First-principles data

amorphous InGaZnO4, O atom (bonded to 1 In and 3 Zn at 1.97 to 2.09 Å), defect-free, quenched sample 1
functional: r²SCAN
remark: such values missed their lab check; a learned potential made the glass; the sign means little, as η is near 1
quadrupole coupling C_Q of ¹⁷O: -2.14 MHz
field-gradient asymmetry η: 1